First-principles data

Calculations on tetragonal SnAl2Rh3 (space group P4/mmm, no. 123) with r²SCAN yield a net magnetic moment of 0.00 μB/atom.
Calculations on Rb2Si4O9 (space group P31m) with r2SCAN+rVV10 yield a net magnetic moment of 0.00 μB/atom.